DFT results

Compound & Case & Functional & Remark & Surface-ward force on the departing fragment at 220.09 fs [eV/Å] & Surface-ward force on the departing fragment at 272.49 fs [eV/Å] & Surface-ward force on the departing fragment at 326.73 fs [eV/Å] \\
\hline
originally bare monoclinic HfO$_{2}$($\bar{1}$11) on which O has been replaced by 2 Br at 5.3 per nm² & recoil ejection of HfBr2 from the surface, kick along the outward normal to the group HfBr2 as a whole, which has 3 Hf-Br and 1 Hf-O bonds to the surface and whose Hf lies 2.07 Å below the highest atom, 1.31 nm² cell at 0 K, one trajectory after a recoil of 12.2 eV, the departing fragment being the kicked atoms with any ligands that hung on them, less any that have broken away & r2SCAN molecular dynamics & may be off, as the trajectory didn't conserve energy well & -2.20 & 1.94 & -1.12 \\